Crystal & Symmetry & System & Theory & Remark & Result \\
\hline
YScAlN₃ & #156 & same cell size and shape as YScGaN₃ & DFT (PBEsol) & - & elastic constant C33 387.4 GPa; elastic constant C44 113.2 GPa; Hill-averaged Poisson ratio 0.255; longitudinal sound speed in the polycrystalline material 8.103 km s⁻¹; vt (polycrystal) 4.649 km s⁻¹; elastic Debye temperature θD 679.3 K \\
MgAs2O6 & P42/mnm & - & DFT (PBE) & doubtful: it includes the strain energy of another functional's geometry & ΔHf -1.42 eV atom⁻¹ \\
CoNi₃Si₈ & #12 & ε_[010] = +1%, uniaxial & DFT (LDA) & - & average volume per atom 12.6 Å³ per atom \\
NbWTi₂O₈ & #6 & -1.5% biaxial (001) strain at constant perpendicular cell length & DFT (LDA) & - & electronic density of states near the Fermi level (within about 0.4 eV) 0.392 states/eV per atom; energy relative to the unstrained structure 8.651 meV/atom; avg. in-plane stress (+ = tension) -8.846 GPa \\